First-principles data

Compound & Space group & Method & Remark & Result \\
\hline
BaTe6 & P21/m & r2SCAN+rVV10 & - & density of states at the Fermi energy including spin-orbit interaction 0.28 per eV per atom \\
Ti$_4$InC$_2$Se & P$\bar{6}$m2 & r²SCAN & - & average interband ε₂ between 800 and 2500 nm 36 \\
CoIrPt$_6$ & I4/mmm & r²SCAN & metallic, and in good metals electrons carry most of the heat & bulk/shear modulus ratio 2.69; P-wave velocity V$_P$ 4.49 km s⁻¹; shear wave velocity 2.24 km s⁻¹; Debye velocity 2.51 km s⁻¹; Debye characteristic temperature 305 K; minimum lattice thermal conductivity 0.83 W/m-K \\
Rb$_4$Y$_3$PaSe$_8$ & R$\bar{3}$m & r2SCAN+rVV10 & - & Se 4p orbital occupancy per atom 4.8; barycentre of the filled part of the Se 4p band referenced to the Fermi energy -3.96 eV \\